{"formula": "rhombohedral Mg2Cd5STe6", "sg": "#160", "case": "+2.4% biaxial (0001) strain at constant perpendicular cell length", "xc": "PET-MAD-S 1.6 (machine-learned potential)", "wavenumber of the lowest-lying optical phonon at the Brillouin zone centre (negative if imaginary) [cm⁻¹]": 16.19}
{"formula": "orthorhombic La2CdSi", "sg": "#47", "xc": "PBEsol", "remark": "doubtful", "mean magnitude of the group velocity on the Fermi surface [10⁵ m/s]": 2.982}
{"formula": "monoclinic Mg2Sn2GeO8", "sg": "#5", "xc": "r²SCAN+D3(BJ)-ATM", "wavenumber of the lowest-lying optical phonon at the Brillouin zone centre (negative if imaginary) [cm⁻¹]": 137.1, "relative permittivity εr (electronic contribution, averaged over directions)": 3.404, "mean long-wavelength refractive index": 1.845}
{"formula": "orthorhombic HfCuPtPd", "sg": "#47", "xc": "SevenNet-l3i5 (machine-learned potential)", "E_form [eV per atom]": -0.74}
{"formula": "orthorhombic cuprous chromite", "sg": "#63", "case": "under uniaxial strain of +3% in the [100] direction", "xc": "PET-OMat-S (machine-learned potential)", "highest Γ-point phonon frequency of the simulation cell [cm⁻¹]": 721.4}
{"formula": "tetragonal Ba2MoCuN", "sg": "#123", "xc": "MACE-MPA-0 (machine-learned potential)", "remark": "without LO-TO splitting", "ω_max(Γ) [cm⁻¹]": 466}
{"formula": "tetragonal Rb2SO2F4", "sg": "#139", "xc": "r²SCAN+D3(BJ)", "remark": "doubtful", "reciprocal of the direction-averaged inverse hole effective mass [m₀]": 8.252}
{"formula": "BN", "sg": "Fmm2", "xc": "r²SCANh", "theoretical band gap Eg [eV]": 4.67, "measured": "BN (phase not stated): band gap = 6.4 eV (300 K, indirect)"}
{"formula": "tetragonal ZrNb2Al2", "sg": "#127", "xc": "vdW-DF2", "DOS near EF (about ±0.2 eV) [states/eV per atom]": 0.710}
{"formula": "fluorite-type strontium chloride", "case": "under uniaxial strain of -1.6% in the [110] direction", "xc": "HSE06+D3", "remark": "without LO-TO splitting", "ω_max(Γ) [cm⁻¹]": 185}
{"formula": "monoclinic sodium hafnate", "sg": "#15", "xc": "PBEsol", "CBM effective mass [m₀]": 0.50}
{"formula": "8H-ZnS", "sg": "P63mc", "case": "-3.6% biaxial strain in the (10-10) plane", "xc": "HISS", "wavenumber of the lowest-lying optical phonon at the Brillouin zone centre (negative if imaginary) [cm⁻¹]": 32.77}